crystal, symmetry, case, method, remark, result, measured
bcc elemental tantalum, -, "(111) in-plane biaxial strain of -1.5%, no out-of-plane cell relaxation", GGA-PBEsol, -, phonon contribution to the basal-plane electrical resistivity at 300 K 11.33 μΩ-cm; phonon-limited resistivity along the c axis at 300 K 11.32 μΩ-cm; electron-phonon coupling constant λ 0.918; electron mean free path (EMFP) at 300 K 3.926 nm, "unstrained Ta (Im-3m): resistivity = 12.5 μΩ cm, electron–phonon coupling constant = 0.69 (empirical, from tunnelling, Tc and specific heat); unstrained Ta (bcc, Im-3m): resistivity = 12.45 μΩ cm (298 K)"
hexagonal close-packed elemental lithium, -, -, BLYP, -, density of states within about 0.2 eV of the Fermi energy 0.488 states/eV per atom; average Fermi velocity 7.659 10⁵ m/s, -
RhNiCuSi, F-43m, -, GGA-PBEsol, -, formation energy -0.45 eV atom⁻¹, -
CsRbLi2Mg2O4, Cm, -, r2SCAN meta-GGA, -, average high-frequency dielectric constant 3.078; direction-averaged n(0) 1.754, -
M'-YTaO4, P2/c, -1.5% biaxial strain in the (010) plane, r2SCAN+SOC, -, ΔE vs. the undeformed cell 6.434 meV/atom; half-trace of the in-plane stress tensor (compression negative) -5.696 GPa, -
Cu2SnS3, Imm2, "+2% biaxial strain in the (001) plane, other dimensions held", GGA-PBEsol, -, theoretical band gap Eg 0.00 eV, -
WTiMo2Te8, Pmm2, -, HSE06 hybrid DFT, doubtful: it includes the strain energy of another functional's geometry, formation energy -0.34 eV atom⁻¹, -
In2AlAs3, Imm2, -, HSE06 hybrid DFT, -, theoretical band gap Eg 1.10 eV, -